Computed values

reaction Ru(EtCp)2* → Ru(cyclo[C(CHCH3)CHCHCHCH])(EtCp)* + H* on Ru(0001) precovered with 5.0 O per nm², periodic surface cell of 1.59 square nanometres / harmonic transition-state theory on optB88-vdW//rev-vdW-DF2 (remark: the same calculation in rev-vdW-DF2 missed its lab check on clean surfaces' barriers; the barrier may be too high, as the path starts above the reactants' lowest state; may be too fast, as any rise to the separated fragments isn't counted) / log10 kf(200 °C) in s⁻¹ 5.2 / log10 kf(300 °C) in s⁻¹ 6.5 / log10 kf(400 °C) in s⁻¹ 7.5